First-principles data

ScInTe3 (space group Cmc21), interstitial In by r2SCAN+rVV10 with HSE06 band edges (remark: further charges may be stable) → spectral width of the emission at T = 300 K (e⁻ capture, initial q = +2) 0.20 eV
(112)-oriented Cu4Ga3AlSe8 surface (space group P1, No. 1), outermost layer Cu2GaAlSe4, subsurface Cu2Ga2Se4, from the bulk band edges by hybrid DFT (HSE06) → VBM depth below vacuum 5.74 eV